DFT results

K$_{2}$SnO$_{2}$ (potassium tin oxide) (space group P2$_{1}$2$_{1}$2$_{1}$) by DFT-HSE06 → theoretical energy band gap 3.14 eV
OsBe$_{2}$B$_{2}$ (osmium beryllium boride) (space group Pa$\bar{3}$) by DFT-PBE → theoretical energy band gap 0.00 eV
double perovskite Ca$_{2}$LuNbO$_{6}$ by DFT-PBE → theoretical energy band gap 3.37 eV
MgBeO$_{2}$ (magnesium beryllium oxide) (space group Pna2$_{1}$) by DFT-HSE06 → theoretical energy band gap 6.58 eV
CsPbClF$_{2}$ (space group P4/mbm) by DFT-HSE06 → theoretical energy band gap 3.56 eV
La4O4(O2)F2 (space group Pmm2) by DFT-r2SCAN → theoretical energy band gap 3.33 eV
KSnCl$_{3}$ (potassium tin chloride) (space group Pnma) by DFT-HSE06 → theoretical energy band gap 3.93 eV
Rb$_{2}$NiF$_{6}$ (rubidium nickel fluoride) (space group Fm$\bar{3}$m) by r2SCAN+rVV10 → theoretical energy band gap 2.57 eV
Tl3Co4F13 (space group I4/mmm) by DFT-r2SCAN → theoretical energy band gap 0.36 eV
MgWN$_{2}$ (magnesium tungsten nitride) (space group P6$_{3}$/mmc) by r2SCANh → theoretical energy band gap 1.62 eV
Ag$_{2}$TiO$_{3}$ (silver titanium oxide) (space group Imm2) by r2SCAN+rVV10 → theoretical energy band gap 0.00 eV
Cd$_{3}$SeI$_{4}$ (space group P1) by DFT-HSE06 → theoretical energy band gap 2.99 eV
Cs$_{2}$CaBeF$_{6}$ (cesium calcium beryllium fluoride) (space group Fm$\bar{3}$m) by r2SCAN0 → theoretical energy band gap 11.05 eV
CrNiRh intermetallic (space group Pmma) by DFT-r2SCAN → theoretical energy band gap 0.00 eV
Mn$_{5}$O$_{6}$ (manganese oxide) (space group C2/m) by DFT-r2SCAN → theoretical energy band gap 0.50 eV
LiLuIn2 (space group Fm-3m) by DFT-PBE → theoretical energy band gap 0.00 eV
hexagonal Sb$_{2}$Te (space group P$\bar{3}$m1) by r2SCAN+D4 → theoretical energy band gap 0.00 eV
LaHfN3 (space group Pmmn) by DFT-HSE06 → theoretical energy band gap 1.32 eV
Cs3V2O3(O2)F5 (space group P-1) by DFT-HSE06 → theoretical energy band gap 3.84 eV
SbAsO$_{3}$ (space group P2$_{1}$/c) by DFT-PBE → theoretical energy band gap 3.60 eV
Ba$_{2}$SiTe$_{4}$ (space group P2$_{1}$/m) by DFT-r2SCAN → theoretical energy band gap 0.76 eV
NaLuS2 (space group I41/amd) by DFT-r2SCAN → theoretical energy band gap 2.52 eV
K$_{2}$Si$_{3}$S$_{7}$ (space group P1) by DFT-r2SCAN → theoretical energy band gap 3.49 eV
Nd$_{2}$Mg$_{3}$Te$_{5}$ (neodymium magnesium telluride) (space group P$\bar{3}$m1) by r2SCAN+rVV10 (remark: 4f levels left out) → theoretical energy band gap 0.00 eV